{"formula": "Fr2KH3", "sg": "Immm, No. 71", "xc": "r2SCAN+rVV10", "average Bader volume of Fr [Å^3]": 45.2, "average Bader volume of K [Å^3]": 25.1, "average Bader volume of H [Å^3]": 20.0}
{"formula": "La5Zr2S12", "sg": "C2/m, No. 12", "xc": "r2SCAN+rVV10", "average Bader volume of La [Å^3]": 21.4, "average Bader volume of Zr [Å^3]": 12.1, "average Bader volume of S [Å^3]": 30.8}
{"formula": "Cs2KCr2Br7", "sg": "I4/mmm", "xc": "r2SCAN+U+rVV10", "average Bader volume of Cs [Å^3]": 38.0, "average Bader volume of K [Å^3]": 23.0, "average Bader volume of Cr [Å^3]": 12.0, "average Bader volume of Br [Å^3]": 36.5}
{"formula": "iron trialuminide", "sg": "Cmcm, No. 63", "xc": "DFT (r2SCAN)", "average Bader volume of Fe [Å^3]": 27.9, "average Bader volume of Al [Å^3]": 9.5}
{"formula": "TmNi4Cd", "sg": "F-43m, No. 216", "xc": "DFT (r2SCAN)", "average Bader volume of Tm [Å^3]": 13.6, "average Bader volume of Ni [Å^3]": 13.1, "average Bader volume of Cd [Å^3]": 16.6}
{"formula": "HgNO3", "sg": "P21", "xc": "r2SCAN+rVV10", "average Bader volume of Hg [Å^3]": 24.7, "average Bader volume of N [Å^3]": 5.7, "average Bader volume of O [Å^3]": 14.1}
{"formula": "Pa2NiBi4", "sg": "P-4m2, No. 115", "xc": "r2SCAN+rVV10", "average Bader volume of Pa [Å^3]": 23.4, "average Bader volume of Ni [Å^3]": 15.2, "average Bader volume of Bi [Å^3]": 30.6}
{"formula": "La2Pd6AlB", "sg": "R-3m, No. 166", "xc": "DFT (r2SCAN)", "average Bader volume of La [Å^3]": 21.4, "average Bader volume of Pd [Å^3]": 21.1, "average Bader volume of Al [Å^3]": 9.0, "average Bader volume of B [Å^3]": 6.5}